| formula | system | method | Wiberg bond order from B to the ligand's carboxyl O | lowest Wiberg bond order from B to hydroxide | highest Wiberg bond order from B to hydroxide |
|---|---|---|---|---|---|
| aqueous [B(C2H3O2)(OH)3]⁻ | tetrahedral, singlet, ligand bound by 1 carboxyl O; ligand, in any protonation state: acetate | ωB97M-V/SMD//B3LYP-D4 with no outer waters | 0.57 | 0.81 | 0.83 |